* Pb4GeTe5 (R-3m): PBEsol volume 31.8 Å³/atom
* CsInHgSe2 (Cmme): LDA+SOC volume 32.3 Å³/atom
* Hf2GeSiO8 (I-4), +0.5% biaxial strain in the (001) plane: PBEsol volume 10.0 Å³/atom
* NiErAs (F-43m): HSEsol volume 17.6 Å³/atom